formula, system, functional, remark, ¹⁷O quadrupolar coupling constant C_Q [MHz], η (EFG)
amorphous Ga-Zn oxide (Ga:Zn = 1:1), "O atom (bonded to 1 Ga and 3 Zn; 3.26 Å from the defect) at interstitial H (charge -1; as H on metal; nearest metals Zn at 1.7 Å, Zn at 1.7 Å, Ga at 2.6 Å, Ga at 3.0 Å and Zn at 3.4 Å)", DFT (r2SCAN), "such values missed their lab check; a learned potential made the glass; the structure isn't a minimum in HSE06; usually not the lowest form at this charge; the sign means little, as η is near 1", 3.03, 0.91